At the PBEsol level, Cr3Pd [Pm-3n] (remark: doubtful) shows a N(E) within ~0.2 eV of EF of 1.446 states/eV per atom.

At the HISS level, InNiTi6 [Pm-3] (pressure: 1.5 GPa) shows a N(E) within ~0.2 eV of EF of 0.622 states/eV per atom.

According to AM05, Fe3Co2Al3 [R3m] (at 3 GPa) has a N(E) within ~0.2 eV of EF of 0.717 states/eV per atom, a spin polarization near the Fermi level of 33.06 % and a largest on-site spin moment of 2.416 μB.

At the SOGGA11 level, Mn4Pt5 [I4/mmm] shows a N(E) within ~0.2 eV of EF of 0.906 states/eV per atom, a spin polarization near the Fermi level of 20.17 % and a largest on-site spin moment of 3.510 μB.